First-principles data

| crystal | symmetry | observed | theory | computed energy band gap [eV] |
|---|---|---|---|---|
| Pb₃GeS₄ | P2₁3 | - | HSE | 1.81 |
| Pb(BF₄)F | Cm | - | G0W0 with spin-orbit coupling | 7.34 |
| K2TlGaTe4 | I-42m | - | GGA-PBEsol | 0.25 |
| BaPoF₆ | R3̄ | - | HSE | 5.92 |
| Na₂NiO₂ | Cmc2₁ | - | HSE | 3.87 |
| plumbous oxide | P2₁3 | PbO (α-PbO litharge, tetragonal, P4/nmm): band gap = 1.92 eV | HSE | 3.07 |
| BaPb2S3 | Immm | - | G0W0 with spin-orbit coupling | 1.79 |
| NaBiP₂S₆ | Pc | - | r²SCAN+rVV10 | 1.58 |
| Li₅Rh₂ | P4/mbm | - | r²SCAN+rVV10 | 0.00 |
| Pb₂OF₂ | P4₂/mcm | - | HSE | 3.72 |
| YZnAl | P6₃mc | - | r²SCAN | 0.00 |
| YTe2 | P4/nmm | - | r²SCAN+rVV10 | 0.00 |